Crystal	Symmetry	System	Theory	Remark	Result
TaSSe	-	As_S in a sheet, 1 of 12 replaced	MACE-MPA-0 (machine-learned potential)	-	substitution energy 1.72 eV
1T-HfTe2	P-3m1	Ni_Hf, 1 of 9 replaced	r2SCAN+rVV10	-	density of states N(E) averaged over approximately EF ± 0.4 eV 0.298 states/eV per atom
orthorhombic Ga6PdNi3Ca	Amm2	-	PBEsol	-	density of states N(E) averaged over approximately EF ± 0.4 eV 0.392 states/eV per atom; max. Γ phonon freq. (computed cell) 239.7 cm^-1; mixing energy relative to CaPd4Ga6 and CaNi4Ga6 in the P-6m2 structure -1.739 meV/atom
rhombohedral PdMnTe2	R3m	2D slab, 1L	r2SCAN+rVV10	-	mean nearest-neighbour (NN) spacing 2.675 angstrom; height difference Δz between the highest and lowest atoms 3.978 angstrom; cell length a 4.090 angstrom
cubic GaZnMn2	Fm-3m	Ni_Mn, 1 of 16 replaced	PBEsol	-	density of states N(E) averaged over approximately EF ± 0.4 eV 0.687 states/eV per atom; spin polarization P close to the Fermi level -45.02 %; net spin magnetisation per cell 33.96 Bohr magnetons; largest local magnetic moment (spin contribution) 2.580 Bohr magnetons
rhombohedral Pd3Ba8P	R-3m	S_P, 1 of 4 replaced	r2SCAN	-	density of states N(E) averaged over approximately EF ± 0.4 eV 0.745 states/eV per atom
CaPbO3	Pnma	(100) surface, 8.9 Å film	MS-B86bl	doubtful: it includes the strain energy of another functional's geometry	surface energy σ 0.84 J/m^2
monoclinic CsC2O2	C2/m	neutral Cs_i, 40-atom supercell	r2SCAN	-	greatest distance moved by any host atom 0.738 angstrom
trigonal Cu5Ni(10-10) surface	P-3m1	8.7 Å thick film	r2SCAN	-	density of states N(E) averaged over approximately EF ± 0.2 eV 0.480 states/eV per atom; spin polarization P close to the Fermi level -30.73 %; largest local magnetic moment (spin contribution) 0.572 Bohr magnetons
orthorhombic Rh5IrWV	Amm2	-	PBEsol	-	bulk modulus 315 GPa
tetragonal ZnSr4	I4/mmm	-	HISS	-	density of states N(E) averaged over approximately EF ± 0.4 eV 0.904 states/eV per atom
tetragonal NiPt4Sr2Ge3	P-4m2	-	vdW-DF3-opt1	-	density of states N(E) averaged over approximately EF ± 0.4 eV 0.705 states/eV per atom